Computed values

amorphous Ga-Zn oxide (Ga:Zn = 1:2), Ga atom (bonded to 4 O at 1.82 to 1.94 Å), defect-free, quenched sample 4
functional: r2SCAN
remark: such values missed their lab check; a learned potential made the glass
quadrupole coupling C_Q of ⁷¹Ga: 24.6 MHz
field-gradient asymmetry η: 0.37

In-Ga-O in the amorphous phase (In:Ga at. ratio 1:2), Ga atom (bonded to 5 O; 3.23 Å from the defect) at an O vacancy holding one H (charge -1; as H on metal; the missing O was bonded to 1 In and 2 Ga; nearest metals Ga at 1.7 Å, Ga at 1.9 Å, In at 2.2 Å, In at 3.2 Å and Ga at 3.5 Å)
functional: LAK on r2SCAN geometries
remark: such values missed their lab check; a learned potential made the glass; the structure isn't a minimum in HSE06; metals trap two of the electrons, and in HSE06 such forms are almost never as stable as charge +1
quadrupole coupling C_Q of ⁷¹Ga: 12.0 MHz

Ga-Zn-O in the amorphous phase (Ga:Zn at. ratio 2:1), Ga atom (bonded to 4 O at 1.81 to 1.87 Å) (the highest in coupling of 3 such), non-defective cell, melt-quench realization 5
functional: r2SCAN
remark: such values missed their lab check; a learned potential made the glass
quadrupole coupling C_Q of ⁷¹Ga: 16.6 MHz
field-gradient asymmetry η: 0.14

Ga-Zn-O in the amorphous phase (Ga:Zn at. ratio 5:1), Ga atom (bonded to 5 O at 1.87 to 1.97 Å), non-defective cell, melt-quench realization 3
functional: r2SCAN
remark: such values missed their lab check; a learned potential made the glass; the sign means little, as η is near 1
quadrupole coupling C_Q of ⁷¹Ga: 8.4 MHz
field-gradient asymmetry η: 0.98

non-crystalline Ga2O3, Ga atom (bonded to 4 O; 3.60 Å from the defect) at an O vacancy (charge +2; the missing O was bonded to 3 Ga; nearest metals Ga at 1.8 Å, Ga at 2.5 Å, Ga at 2.5 Å, Ga at 2.5 Å and Ga at 3.1 Å)
functional: HSE06 on r2SCAN geometries
remark: such values missed their lab check; a learned potential made the glass; includes a lasting rearrangement of the glass; the sign means little, as η is near 1
quadrupole coupling C_Q of ⁷¹Ga: 19.0 MHz

non-crystalline In–Ga–Zn oxide with [In]:[Ga]:[Zn] = 1:3:2, Ga atom (bonded to 4 O; 3.38 Å from the defect) at an O vacancy with one H 2.6 Å away (charge -1; as H on metal; the missing O was bonded to 1 Ga and 3 Zn; the metals nearest to the vacant site are Ga at 1.5 Å, Zn at 1.7 Å, Zn at 1.8 Å, Zn at 3.0 Å and Ga at 3.3 Å)
functional: HSE06 on r2SCAN geometries
remark: such values missed their lab check; a learned potential made the glass; metals trap two of the electrons, and in HSE06 such forms are almost never as stable as charge +1
quadrupole coupling C_Q of ⁷¹Ga: -23.3 MHz

amorphous In-Ga-Zn oxide (In:Ga:Zn = 1:4:1), Ga atom (bonded to 4 O; 3.16 Å from the defect) at an O vacancy (charge 0; the missing O was bonded to 2 Ga; nearest metals Ga at 1.7 Å, Ga at 1.7 Å, Zn at 2.7 Å, Ga at 2.9 Å and Zn at 3.1 Å)
functional: LAK on r2SCAN geometries
remark: such values missed their lab check; a learned potential made the glass
quadrupole coupling C_Q of ⁷¹Ga: -22.1 MHz

non-crystalline In–Ga–Zn oxide with [In]:[Ga]:[Zn] = 3:2:1, Ga atom (bonded to 4 O; to 5 O without the defect; 2.90 Å from the defect) at interstitial H (charge +1; as a hydroxyl; nearest metals Ga at 2.5 Å, In at 2.6 Å, In at 2.7 Å, In at 2.8 Å and In at 2.8 Å)
functional: LAK on r2SCAN geometries
remark: such values missed their lab check; a learned potential made the glass
quadrupole coupling C_Q of ⁷¹Ga: -27.1 MHz

amorphous In-Ga-Zn oxide (In:Ga:Zn = 2:3:1), Ga atom (bonded to 4 O; 3.70 Å from the defect) at an O vacancy holding two H (charge 0; as two H on metals; the missing O was bonded to 1 In and 2 Ga; nearest metals Ga at 1.8 Å, In at 2.2 Å, Ga at 2.4 Å, Ga at 3.4 Å and Ga at 3.8 Å)
functional: HSE06 on r2SCAN geometries
remark: such values missed their lab check; a learned potential made the glass
quadrupole coupling C_Q of ⁷¹Ga: 16.6 MHz

In-Ga-O in the amorphous phase (In:Ga at. ratio 1:5), Ga atom (bonded to 5 O; 3.96 Å from the defect) at an O vacancy holding one H (charge -1; as H on metal; the missing O was bonded to 1 In and 2 Ga; nearest metals In at 1.9 Å, Ga at 2.0 Å, Ga at 2.8 Å, Ga at 3.5 Å and Ga at 3.6 Å)
functional: r2SCAN
remark: such values missed their lab check; a learned potential made the glass; it may ionize in a larger cell; metals trap two of the electrons, and in HSE06 such forms are almost never as stable as charge +1
quadrupole coupling C_Q of ⁷¹Ga: 13.0 MHz
field-gradient asymmetry η: 0.57

Ga-Zn-O in the amorphous phase (Ga:Zn at. ratio 1:1), Ga atom (neighbours O at 1.82, 1.84, 1.85 and 1.86 Å; nearest metal Ga at 2.80 Å; 2.42 Å from the defect) at interstitial H (charge +1; as a hydroxyl; nearest metals Ga at 2.4 Å, Zn at 2.6 Å, Ga at 2.7 Å, Zn at 2.9 Å and Ga at 3.1 Å)
functional: LAK on r2SCAN geometries
remark: such values missed their lab check; a learned potential made the glass
quadrupole coupling C_Q of ⁷¹Ga: -9.5 MHz
field-gradient asymmetry η: 0.45

Ga-Zn-O in the amorphous phase (Ga:Zn at. ratio 1:5), Ga atom (with a share of the trapped electrons; neighbours O at 1.86, 1.90 and 1.91 Å; nearest metal Zn at 2.40 Å; 1.45 Å from the defect) at an O vacancy (charge 0; the missing O was bonded to 1 Ga and 3 Zn; nearest metals Ga at 1.4 Å, Zn at 1.7 Å, Zn at 2.0 Å, Zn at 2.3 Å and Zn at 3.4 Å)
functional: HSE06 on r2SCAN geometries
remark: such values missed their lab check; a learned potential made the glass
quadrupole coupling C_Q of ⁷¹Ga: -14.5 MHz
field-gradient asymmetry η: 0.13

non-crystalline In–Ga–Zn oxide with [In]:[Ga]:[Zn] = 2:1:2, Ga atom (bonded to 5 O at 1.83 to 2.16 Å), non-defective cell, melt-quench realization 7
functional: HSE06 on r2SCAN geometries
remark: such values missed their lab check; a learned potential made the glass
quadrupole coupling C_Q of ⁷¹Ga: 22.5 MHz

In-Ga-O in the amorphous phase (In:Ga at. ratio 1:1), Ga atom (bonded to 5 O at 1.85 to 2.09 Å), non-defective cell, melt-quench realization 6
functional: HSE06 on r2SCAN geometries
remark: such values missed their lab check; a learned potential made the glass
quadrupole coupling C_Q of ⁷¹Ga: -17.2 MHz

amorphous In-Ga-Zn oxide (In:Ga:Zn = 5:1:3), Ga atom (bonded to 4 O; 3.85 Å from the defect) at an O vacancy holding one H (charge +1; as H on metal; the missing O was bonded to 4 In; nearest metals In at 2.0 Å, In at 2.0 Å, In at 2.3 Å, In at 3.6 Å and In at 3.6 Å)
functional: LAK on r2SCAN geometries
remark: such values missed their lab check; a learned potential made the glass; the sign means little, as η is near 1
quadrupole coupling C_Q of ⁷¹Ga: -20.5 MHz

InGaZnO4 quenched into the amorphous state at 270 K ps⁻¹, Ga atom (neighbours O at 1.87, 1.87 and 1.87 Å; H at 1.53 Å; nearest metal Zn at 3.02 Å; 1.53 Å from the defect) at an O vacancy with one H 4.6 Å away (charge +1; as H on metal; the missing O was bonded to 1 In and 3 Zn; the metals nearest to the vacant site are Zn at 1.9 Å, Zn at 2.3 Å, In at 2.6 Å, Zn at 2.9 Å and Ga at 3.2 Å)
functional: r2SCAN
remark: such values missed their lab check; a learned potential made the glass; includes a lasting rearrangement of the glass
quadrupole coupling C_Q of ⁷¹Ga: -29.2 MHz
field-gradient asymmetry η: 0.16

In-Ga-O in the amorphous phase (In:Ga at. ratio 2:1), Ga atom (neighbours O at 1.88, 1.89, 1.90 and 2.00 Å; H at 1.77 Å; nearest metal In at 2.96 Å; 1.77 Å from the defect) at interstitial H (charge -1; as H on metal; nearest metals Ga at 1.8 Å, In at 1.9 Å, Ga at 2.5 Å, Ga at 2.9 Å and Ga at 3.1 Å)
functional: LAK on r2SCAN geometries
remark: such values missed their lab check; a learned potential made the glass; usually not the lowest form at this charge
quadrupole coupling C_Q of ⁷¹Ga: -11.4 MHz
field-gradient asymmetry η: 0.51

amorphous In-Ga oxide (In:Ga = 3:1), Ga atom (bonded to 4 O at 1.82 to 1.89 Å), defect-free, quenched sample 7
functional: r2SCAN
remark: such values missed their lab check; a learned potential made the glass; the sign means little, as η is near 1
quadrupole coupling C_Q of ⁷¹Ga: -12.7 MHz
field-gradient asymmetry η: 0.97

non-crystalline In–Ga–Zn oxide with [In]:[Ga]:[Zn] = 1:3:6, Ga atom (with a share of the trapped electrons; neighbours O at 1.86, 1.90 and 1.98 Å; nearest metal Ga at 2.43 Å; 1.47 Å from the defect) at an O vacancy (charge 0; the missing O was bonded to 2 Ga and 1 Zn; nearest metals Ga at 1.5 Å, Ga at 1.6 Å, Zn at 2.4 Å, Ga at 3.3 Å and Zn at 3.5 Å)
functional: r2SCAN
remark: such values missed their lab check; a learned potential made the glass
quadrupole coupling C_Q of ⁷¹Ga: -21.3 MHz
field-gradient asymmetry η: 0.76

non-crystalline In–Ga–Zn oxide with [In]:[Ga]:[Zn] = 3:1:1, Ga atom (bonded to 5 O; 3.22 Å from the defect) at an O vacancy with one H 2.7 Å away (charge -1; as H on metal; the missing O was bonded to 2 In and 1 Ga; the metals nearest to the vacant site are In at 1.5 Å, Ga at 1.7 Å, In at 2.9 Å, Zn at 3.2 Å and In at 3.3 Å)
functional: HSE06 on r2SCAN geometries
remark: such values missed their lab check; a learned potential made the glass; metals trap two of the electrons, and in HSE06 such forms are almost never as stable as charge +1; includes a lasting rearrangement of the glass
quadrupole coupling C_Q of ⁷¹Ga: -16.3 MHz

non-crystalline In–Ga–Zn oxide with [In]:[Ga]:[Zn] = 2:1:1, Ga atom (bonded to 4 O; to 5 O without the defect; 2.27 Å from the defect) at an O vacancy (charge +2; the missing O was bonded to 1 In, 2 Ga and 1 Zn; nearest metals Ga at 2.1 Å, Ga at 2.3 Å, In at 2.7 Å, Ga at 3.0 Å and Zn at 3.0 Å)
functional: LAK on r2SCAN geometries
remark: such values missed their lab check; a learned potential made the glass; includes a lasting rearrangement of the glass
quadrupole coupling C_Q of ⁷¹Ga: 26.1 MHz

non-crystalline In–Ga–Zn oxide with [In]:[Ga]:[Zn] = 1:2:1, Ga atom (bonded to 6 O; 3.78 Å from the defect) at interstitial H (charge -1; as H on metal; nearest metals Zn at 1.6 Å, Zn at 1.8 Å, Zn at 2.9 Å, In at 3.3 Å and Ga at 3.5 Å)
functional: r2SCAN
remark: such values missed their lab check; a learned potential made the glass; usually not the lowest form at this charge; includes a lasting rearrangement of the glass
quadrupole coupling C_Q of ⁷¹Ga: -8.9 MHz
field-gradient asymmetry η: 0.63

amorphous In-Ga-Zn oxide (In:Ga:Zn = 1:1:2), Ga atom (bonded to 4 O; 2.71 Å from the defect) at an O vacancy holding two H (charge +2; as one H on metal and a hydroxyl; the missing O was bonded to 2 In and 2 Zn; nearest metals Zn at 1.9 Å, In at 2.2 Å, In at 2.5 Å, Zn at 2.6 Å and Ga at 3.3 Å)
functional: r2SCAN
remark: such values missed their lab check; a learned potential made the glass; the sign means little, as η is near 1
quadrupole coupling C_Q of ⁷¹Ga: 14.7 MHz
field-gradient asymmetry η: 0.95